Calculated properties

At the PET-OMat-S (machine-learned potential) level, Ni2AuIn (P42/mmc) shows a largest normal-mode wavenumber at the simulation cell's Brillouin-zone center of 216.7 1/cm and a total energy with respect to the Fm-3m-ordered phase of 43.45 meV per atom.